Formula; Symmetry; Method; Formation energy per atom [eV atom⁻¹]
AgAl7; C2/m; PET-OMat-S (machine-learned potential); 0.01